DFT results

compound, system, method, remark, Arrhenius activation energy of the reaction from the adsorbed state (250 °C) [eV], log10 of the prefactor of the reaction from the adsorbed state in s⁻¹ (250 °C), log10 of the rate constant of the reaction from the adsorbed state in s⁻¹ (250 °C), log10 of the reverse rate constant in s⁻¹ (250 °C), log10 of the reaction probability per collision (250 °C)
clean TiN(100), "reaction PhSH → SPh* + H* (by S-H scission, on the surface's metal atoms; PhSH = benzenethiol), A = 1.16 nm², P = 10 Pa", transition-state theory on r2SCAN+rVV10, this method missed its lab check on sticking probabilities; a structure isn't fully relaxed; with estimated vibrations, 0.21, 12.6, 10.6, 2.6, 0.0